First-principles data

Calculations on a Ga atom (neighbours O at 1.81, 1.86, 1.89, 2.06 and 2.13 Å; nearest metal Ga at 2.78 Å; 2.4 Å from the defect) at interstitial H (charge +1; as a hydroxyl; nearest metals Ga at 2.4 Å, Ga at 2.4 Å, Ga at 2.9 Å, Ga at 3.1 Å and Ga at 3.7 Å) in amorphous ternary oxide containing gallium and zinc in a mole ratio of 1 to 1 with HSE06 on r2SCAN geometries (remark: such values missed their lab check; a learned potential made the glass) yield a NQCC C_Q for Ga-71 of 21.5 MHz and an EFG asymmetry parameter η of 0.24.